{"compound": "Ga6Au2Ni", "space_group": "P-3m1, trigonal", "method": "r²SCAN", "net magnetization [μ_B/atom]": 0.00}